DFT results

Task: estimate the r2SCAN and r2SCAN+rVV10 result for C14H20Cl2N2Na2O7S2 (C2, #5) (remark: signs depend on the cell's orientation).
Answer: electronic part of the linear electro-optic coefficient r43 -0.26 pm/V, electronic part of the linear electro-optic coefficient r32 -0.24 pm/V, electronic part of the linear electro-optic coefficient r41 -0.01 pm/V, electronic part of the linear electro-optic coefficient r22 0.31 pm/V, electronic part of the linear electro-optic coefficient r61 -0.01 pm/V and electronic part of the linear electro-optic coefficient r63 0.00 pm/V

Task: estimate the DFT (r2SCAN) result for In4SnS8 (indium tin sulfide) (R3m, #160) (remark: signs depend on the cell's orientation).
Answer: electronic part of the linear electro-optic coefficient r33 3.90 pm/V, electronic part of the linear electro-optic coefficient r22 1.75 pm/V, electronic part of the linear electro-optic coefficient r13 -1.37 pm/V and electronic part of the linear electro-optic coefficient r51 -1.32 pm/V

Q: What does r2SCAN and r2SCAN+rVV10 give for GeSe2 (Fdd2, #43) (remark: signs depend on the cell's orientation)?
A: The electronic part of the linear electro-optic coefficient r51 is 4.89 pm/V, the electronic part of the linear electro-optic coefficient r13 is 4.23 pm/V, the electronic part of the linear electro-optic coefficient r33 is 1.78 pm/V, the electronic part of the linear electro-optic coefficient r23 is -1.50 pm/V and the electronic part of the linear electro-optic coefficient r42 is -1.75 pm/V.

Q: What does DFT (r2SCAN) give for Li6Si2O7 (P-421m, #113) (remark: signs depend on the cell's orientation)?
A: The electronic part of the linear electro-optic coefficient r41 is 0.06 pm/V and the electronic part of the linear electro-optic coefficient r63 is 0.06 pm/V.

Task: estimate the DFT (r2SCAN) result for kiddcreekite (Cu6SnWS8) (remark: signs depend on the cell's orientation).
Answer: electronic part of the linear electro-optic coefficient r41 -0.99 pm/V

Q: What does r2SCAN and r2SCAN+rVV10 give for defect chalcopyrite ZnGa2Te4 (remark: signs depend on the cell's orientation)?
A: The electronic part of the linear electro-optic coefficient r41 is -4.77 pm/V, the electronic part of the linear electro-optic coefficient r63 is -4.85 pm/V, the electronic part of the linear electro-optic coefficient r51 is 0.58 pm/V and the electronic part of the linear electro-optic coefficient r13 is 0.59 pm/V.

Q: What does DFT (r2SCAN) give for Sr4Bi6O19 (strontium bismuth oxide) (I23, #197) (remark: signs depend on the cell's orientation)?
A: The electronic part of the linear electro-optic coefficient r41 is -0.06 pm/V.

Q: What does DFT (r2SCAN) give for La3AuSnS7 (lanthanum gold tin sulfide) (P63, #173) (remark: signs depend on the cell's orientation)?
A: The electronic part of the linear electro-optic coefficient r33 is -0.13 pm/V, the electronic part of the linear electro-optic coefficient r51 is 0.66 pm/V, the electronic part of the linear electro-optic coefficient r41 is 0.00 pm/V and the electronic part of the linear electro-optic coefficient r13 is 0.64 pm/V.